Calculations on a neutral vacant Ni site (site 1 of 4) in Al6 Cu1 Ni4 Pt1 [P4mm, No. 99] (simulation box of 24 atoms) with DFT (r2SCAN) yield a mean radial displacement of the defect's first coordination shell (positive outward) of -0.015 angstrom and a maximum change in position of a host atom of 0.034 angstrom. Calculations on a neutral Y-on-Fe antisite in YFeB [P4/nmm] (24-atom cell) with DFT-PBEsol yield a mean radial displacement of the defect's first coordination shell (positive outward) of 0.367 angstrom and a maximum change in position of a host atom of 0.379 angstrom.